Simulation summary

According to r2SCAN+rVV10, amorphous Te-Ge (47 at.% Ge, balance Te) (remark: a learned potential made the glass) has a density of 5.509 g/cm³, a Young's modulus of 26.028 GPa, a mean coordination of 2.933, a mean bond length of 2.715 Å and a formation energy of 0.062 eV/atom.
At the a learned potential level, amorphous Si90La10 oxide shows a density of 2.578 g/cm³, a number density of 65.068 atoms/nm³ and a mean coordination of the cations of 4.227.